{"formula": "AlC3Ta4(10-12) surface", "sg": "P63/mmc, no. 194", "xc": "r²SCAN", "vacuum work function [eV]": 3.80}
{"formula": "ScSe3TlZn", "sg": "R3m, no. 160", "case": "gap: HSE06, wavelength: 589, thickness: 500", "xc": "r²SCAN", "calculated E_P at the smallest direct gap [eV]": 0.06}
{"formula": "Ni5Pb2Ti(001) surface", "sg": "I4/mmm, no. 139", "xc": "r²SCAN", "r2SCAN-calculated energy of nondissociative adsorption of H2S [eV]": -0.12}
{"formula": "AlO3Ti6(01-11) surface", "sg": "P-3m1, no. 164", "xc": "r²SCAN", "vacuum work function [eV]": 3.66}
{"formula": "garnet Fe3O12Sc2Y3(110) surface", "xc": "r2SCAN+U", "E_surf [J/m²]": 2.21}
{"formula": "Cu4O5W", "sg": "I4, no. 79", "xc": "r²SCAN", "total magnetic moment per atom [μB/atom]": 0.00}
{"formula": "CsCl-type AlRh", "xc": "r2SCAN, from the Fermi surface", "⟨ħω_p⟩ [eV]": 4.98}
{"formula": "CrO4Ta", "sg": "Pbcn, no. 60", "xc": "r²SCAN", "volumetric mass density [g cm⁻³]": 7.79, "energy above the convex hull of competing phases [meV/atom]": -24, "atomization energy per atom [eV atom⁻¹]": 6.64}